Calculated properties

formula & functional & barrier to electron capture [eV] \\
\hline
Ba–O pair in the 20 nm Ga$_{17}$In$_{19}$N$_{36}$ layer & HSE06 configuration-coordinate curves & 0.0853 \\
Ca in 10 nm of Ga19In17N36 & HSE06 configuration-coordinate curves & 0.256 \\